Simulation summary

near-interface V_O, SiO2 on the polar faces of Al0.25Ga0.75N, SiO2/Al0.25Ga0.75N interface #2 (N-polar, (000-1)), 4.1 Å on the amorphous SiO2 side, bonded to 2 Si; HISS (remark: one site in one model; a metastable level in HSE06; the same calculation in HSE06 missed its lab check); +2/+1 CTL relative to the Al0.25Ga0.75N VBM: 1.69 eV; +1/0 CTL relative to the Al0.25Ga0.75N VBM: 1.47 eV
O on N's site with added H near the interface of Si3N4 on the polar faces of Al0.25Ga0.75N, 4.1 Å into the Al0.25Ga0.75N from interface 1, the metal face, (0001), of Al0.25Ga0.75N against Si3N4; HSE (remark: one site in one model; a metastable level; the passivant doesn't stay bonded at the defect; this method missed its lab check); +1/0 CTL relative to the Al0.25Ga0.75N VBM: 1.38 eV
O-vacancy defect near the interface between Al2O3 and Al0.25Ga0.75N(0001), 0.8 Å into amorphous Al2O3 from interface 1, Ga face (0001) of Al0.25Ga0.75N against Al2O3, site bonded to 2 Al + 1 Ga; r²SCAN (remark: one site in one model; a lower structure may be missing; the same calculation in HSE06 missed its lab check); +2/0 CTL relative to the Al0.25Ga0.75N VBM: 1.57 eV